Calculated properties

Within rev-vdW-DF2, a CH3CH2CH3 surface species on NiSi(010) with Ni and Si in the outermost layer (axis lengths b < a < c) is found to have a carbon–carbon bond length in the adsorbate of 1.52 Å.

the second intermediate in the aqueous cleavage of the Si-N bond of Si(OSiH3)2(NH2)-NHSiH3 (a cluster model of silicon oxynitride) by H3PO4 (3 further explicit waters, etchant at 1 mol/L, associative path; at this point: adduct) was studied in B3LYP-D4/C-PCM, where its Si–N(leaving group) distance equals 1.957 Å.

Within r2SCAN+rVV10, S substituting for Si at the coincidence interface of Si-terminated CoSi2(111) with two sheets of graphene (substituting on the most open Si site, one solute atom per 1.10 nm², matched at 3:7 surface cells, rotated by 10.9°, graphene strained by 0.1% and 0.1%) (remark: not checked against measurements; an idealized interface, with no sites tried inside the graphene) is found to have an E_seg relative to a substitutional site in bulk CoSi2 (negative if bound) of -1.92 eV.

Within RPBE + dilute-defect thermodynamics with r2SCAN vibrations, interstitial Si in LaSi2 (space group I41/amd) (in an open site, not as a dumbbell, lowest such form found) (remark: not checked against measurements) is found to have a base-10 logarithm of the equilibrium number of defects per lattice site at 400 °C in the stoichiometric compound of -14.7, a log₁₀ of the thermal-equilibrium defect concentration per lattice site at 400 °C for an 0.2 at.% La excess of -18.1 and a log₁₀ of the thermal-equilibrium defect concentration per lattice site at 400 °C for an 0.2 at.% Si excess of -13.2.

An O atom (bonded to 2 Ga and 1 Zn at 1.81 to 1.98 Å) in amorphous gallium-zinc oxide (1:1 Ga:Zn) (pristine structure from quench run 1) was studied in LAK on r2SCAN geometries (remark: such values missed their lab check; a learned potential made the glass), where its NQCC C_Q for ¹⁷O equals 4.59 MHz.

Within rev-vdW-DF2, cyclo[C(C(C)(CH3))CHCHC(CH)CHCH](ads) + O(ads) → cyclo[C(C(C)(CH3))CHCHC(C)CHCH](ads) + OH(ads) on Ru(10-11) is found to have a stretched C-H bond length in the TS geometry (bond breaking) of 1.38 Å, a transition-state H–O distance for the bond being formed of 1.20 Å, a ν_imag of the transition state (magnitude, slab frozen) of 1329 cm⁻¹, a net Bader charge on the adsorbate in the activated complex of -1.82 e and a zero-point energy correction to the forward activation energy of -0.13 eV.

A surface O atom (bonded to 3 Mo, and to W of the adsorbate; 0.1 Å above the adsorbate-free surface's top heavy atom; one of 2 alike) beside the adsorbed product of the step WF6 → WF5* + F* on Mo(110) with half a monolayer of O adsorbed at three-fold hollows in a (2×1) pattern (areal coverage of 0.89 per square nanometer) was studied in RPBE ΔSCF on r2SCAN+rVV10 geometries (remark: its lab check passed, but had no case like this; the product may have lower forms), where its O 1s BE (vs. E_F, one-point calibration to experiment) equals 531.02 eV.

a free-standing (011) film of 12 cation layers cut from non-polar orthorhombic (Pbcn) ZrO2 (indexed on a 5.0 × 5.6 × 5.2 Å cell, bare) was studied in r2SCAN+rVV10 (remark: not checked against measurements; the Pbcn crystal isn't quite a minimum; the film left that phase as it relaxed, and what it became depends on the search), where its cation layer 1–2 spacing (surface layer = 1, avg. of both sides) equals 1.325 Å, its cation layer 2–3 spacing (surface layer = 1, avg. of both sides) equals 2.035 Å, its cation layer 3–4 spacing (surface layer = 1, avg. of both sides) equals 1.704 Å, its cation layer 4–5 spacing (surface layer = 1, avg. of both sides) equals 1.794 Å, its cation layer 5–6 spacing (surface layer = 1, avg. of both sides) equals 1.769 Å and its cation layer 6–7 spacing (surface layer = 1, avg. of both sides) equals 1.780 Å.